1. 4H-SiC, Au_i defect, 4H polytype, charge 0, spin 1/2, about C1 symmetry, nucleus: Si with 4 C at 1.81 to 1.90 Å, 2.69 Å from the atom with the most spin: DFT-HSE06 (remark: this charge is never the stable one) atomic spin population (Voronoi partitioning) 0.044 electrons, s contribution to the site's PAW-sphere spin magnetisation 0.002 electrons, p contribution to the site's PAW-sphere spin magnetisation -0.001 electrons, d-orbital spin population in the atom's PAW sphere 0.012 electrons
2. monoclinic HfO2 in P21/c, In on Hf's site next to interstitial H, charge +1, spin 1/2, about C1 symmetry, nucleus: Hf with 7 O at 2.05 to 2.27 Å, 2.11 Å from the atom with the most spin: DD-PBE0 on HSE06 geometries atomic spin population (Voronoi partitioning) -0.007 electrons